Computed values

With r²SCAN+U, we obtain for Cr4Ti5Si3O20 in P1 (remark: the magnetic order is undecided) a net magnetization of 0.12 Bohr magnetons per atom.
With r²SCAN+rVV10, we obtain for P2O2Te in Pna2_1 a net magnetization of 0.00 Bohr magnetons per atom.
With r²SCAN+rVV10, we obtain for RhSiSe3Cl in Cmc2_1 a net magnetization of 0.00 Bohr magnetons per atom.
With r²SCAN+U, we obtain for CsFeO2 in P212121 a net magnetization of 0.00 Bohr magnetons per atom.
With r²SCAN+U, we obtain for Tm4FeSbO10 in Pm (remark: 4f moments left out) a net magnetization of 0.00 Bohr magnetons per atom.
Calculations on Sr2IrSiSe6 in P-1 with DFT (r2SCAN) yield a net magnetization of 0.00 Bohr magnetons per atom.
Calculations on Ti4CrAl15 in I4/m with DFT-PBEsol yield a net magnetization of 0.00 Bohr magnetons per atom.
With DFT (r2SCAN), we obtain for ScIn2N3 in P63mc a net magnetization of 0.00 Bohr magnetons per atom.
Calculations on Au3B7O13Cl in F-43c with DFT (r2SCAN) yield a net magnetization of 0.00 Bohr magnetons per atom.
Calculations on BaCu2O3 in I4_1/amd with DFT (r2SCAN) yield a net magnetization of 0.00 Bohr magnetons per atom.
Calculations on MgMo4O8 in C2 with r²SCAN+U yield a net magnetization of 0.00 Bohr magnetons per atom.
Calculations on MgPt3Al5 in Imm2 with DFT (r2SCAN) yield a net magnetization of 0.00 Bohr magnetons per atom.
With r²SCAN+rVV10, we obtain for Be2CON2 in P63cm a net magnetization of 0.00 Bohr magnetons per atom.
Calculations on YMgAuO3 in P2_1/m with DFT (r2SCAN) yield a net magnetization of 0.00 Bohr magnetons per atom.
Calculations on CaZnSe2 in Pnma with DFT (r2SCAN) yield a net magnetization of 0.00 Bohr magnetons per atom.
With r²SCAN+U, we obtain for Li7Mn20O40 in Cm (remark: the magnetic order is undecided) a net magnetization of 0.16 Bohr magnetons per atom.
Calculations on Zn5Te3Se2 in I4/mmm with r²SCAN+rVV10 yield a net magnetization of 0.00 Bohr magnetons per atom.
Calculations on HfNb2O7 in C2/c with r²SCAN+rVV10 yield a net magnetization of 0.00 Bohr magnetons per atom.
With r²SCAN+U, we obtain for ZnSc2CrO6 in R3 a net magnetization of 0.20 Bohr magnetons per atom.
Calculations on Nb5Si2 in C2/m with DFT (r2SCAN) yield a net magnetization of 0.00 Bohr magnetons per atom.
With DFT (r2SCAN), we obtain for RhPt3Zn4 in P4/mmm a net magnetization of 0.00 Bohr magnetons per atom.
With r²SCAN+U, we obtain for CuCoF3 in P2_1/c (remark: the magnetic order is undecided) a net magnetization of 0.00 Bohr magnetons per atom.
Calculations on Ru3P4 in Pmn2_1 with r²SCAN+rVV10 yield a net magnetization of 0.00 Bohr magnetons per atom.
With r²SCAN+U, we obtain for Ca3ZnCoO6 in Cc a net magnetization of 0.00 Bohr magnetons per atom.
With DFT (r2SCAN), we obtain for BaAg2MnO6 in P-1 a net magnetization of 0.00 Bohr magnetons per atom.
With DFT (r2SCAN), we obtain for HfTaIr6 in Fm-3m a net magnetization of 0.00 Bohr magnetons per atom.
Calculations on AgSbTeSe in R3m with r²SCAN+rVV10 yield a net magnetization of 0.00 Bohr magnetons per atom.
With DFT (r2SCAN), we obtain for hyperkagome Na4Ir3O8 (remark: the magnetic order is undecided) a net magnetization of 0.00 Bohr magnetons per atom.
Calculations on Sc4Si3 in P21/c with DFT (r2SCAN) (remark: the magnetic order is undecided) yield a net magnetization of 0.13 Bohr magnetons per atom.
With r²SCAN+rVV10, we obtain for PtSiSb2 in Cmc2_1 a net magnetization of 0.00 Bohr magnetons per atom.
With r²SCAN+rVV10, we obtain for 2H-VS2 in P6_3/mmc a net magnetization of 0.00 Bohr magnetons per atom.
With DFT (r2SCAN), we obtain for Sr2GaSnN3 in Pnma a net magnetization of 0.00 Bohr magnetons per atom.